- rhombohedral Mo2Ru4AgAl (R-3m): MACE-MPA-0 (machine-learned potential) formation energy from the elements 0.02 eV per atom
- monoclinic Ba2YTaO6 (C2/m): HSE06 formation energy from the elements -3.30 eV per atom
- RbBa2TaO5 (Immm): SevenNet-l3i5+D3(BJ) (machine-learned potential) formation energy from the elements -2.74 eV per atom
- orthorhombic In4NP2As (Pmm2): PBEsol formation energy from the elements -0.07 eV per atom
- hexagonal SrPtGa (P63/mmc): HSE06 (remark: doubtful: it includes the strain energy of another functional's geometry) formation energy from the elements -0.86 eV per atom
- tetragonal Ga2GeSe (I-42d): MACE-MPA-0+D3(BJ) (machine-learned potential) formation energy from the elements -0.24 eV per atom
- orthorhombic ordered Sn0.5Ge0.5 (Imm2): r2SCAN formation energy from the elements 0.03 eV per atom
- CdHg3SSeTe2 (Amm2): SCAN (remark: doubtful: it includes the strain energy of another functional's geometry) formation energy from the elements -0.26 eV per atom
- In5As2PSO2 (Pmm2): r2SCAN formation energy from the elements -0.66 eV per atom
- rhombohedral TaPt (R-3m): WC (remark: doubtful: it includes the strain energy of another functional's geometry) formation energy from the elements -0.36 eV per atom
- orthorhombic BaZn2Ge2 (Fmmm): MACE-MPA-0 (machine-learned potential) formation energy from the elements -0.38 eV per atom
- orthorhombic ordered Hg0.5Zn0.5S (Pmn21): HSE06 formation energy from the elements -0.60 eV per atom
- monoclinic ordered PbSnSe0.5STe0.5 (Cm): r2SCAN formation energy from the elements -0.49 eV per atom
- orthorhombic SbPO4 (Cmcm): r2SCAN formation energy from the elements -2.03 eV per atom
- orthorhombic Al4N2AsSb (Pmm2): WC (remark: doubtful: it includes the strain energy of another functional's geometry) formation energy from the elements -0.47 eV per atom
- cubic ordered Hf0.25Ti0.75P (Pm-3m): r²SCAN+rVV10+SOC formation energy from the elements -1.26 eV per atom
- trigonal Ti3TaZn2 (P-3m1): optPBE-vdW formation energy from the elements -0.08 eV per atom
- tetragonal Ta2Ir (I4/mmm): r2SCAN formation energy from the elements -0.36 eV per atom
- rhombohedral Nb2AlN (R-3m): PBEsol formation energy from the elements -0.70 eV per atom
- tetragonal SrRu2GeAs (I4mm): r2SCAN formation energy from the elements -0.67 eV per atom
- monoclinic V10CoNi (C2/m): r²SCAN+rVV10 formation energy from the elements -0.07 eV per atom
- monoclinic ordered YSi0.75Ge1.25 (C2): rev-vdW-DF2 (remark: doubtful: it includes the strain energy of another functional's geometry) formation energy from the elements -0.55 eV per atom
- monoclinic ordered Hf0.5Zr0.5TiSi (Cm): optB88-vdW (remark: doubtful: it includes the strain energy of another functional's geometry) formation energy from the elements -0.64 eV per atom
- KTlCu4Nb2S8 (Pm): PBEsol formation energy from the elements -0.75 eV per atom
- tetragonal KTlS2 (I4/mcm): PET-OMAD-S (machine-learned potential) formation energy from the elements -0.64 eV per atom
- PdPt2Al3 (P4/mmm): HSE06 formation energy from the elements -1.09 eV per atom
- MgHgO2 (R-3m): PBEsol formation energy from the elements -1.58 eV per atom
- monoclinic ordered Zr0.5Ti0.5SeTe (P2/m): LDA formation energy from the elements -1.03 eV per atom
- monoclinic Sn2Pb3S2Te3 (Cm): rVV10 (remark: doubtful: it includes the strain energy of another functional's geometry) formation energy from the elements -0.43 eV per atom
- orthorhombic RbNbS3 (Cmc21): r²SCAN-L (remark: doubtful: it includes the strain energy of another functional's geometry) formation energy from the elements -1.27 eV per atom
- orthorhombic Al3As2Sb (Cmc21): LDA (remark: doubtful: it includes the strain energy of another functional's geometry) formation energy from the elements -0.37 eV per atom
- tetragonal TaCo2B2 (I4/mmm): revTPSS (remark: doubtful: it includes the strain energy of another functional's geometry) formation energy from the elements -0.62 eV per atom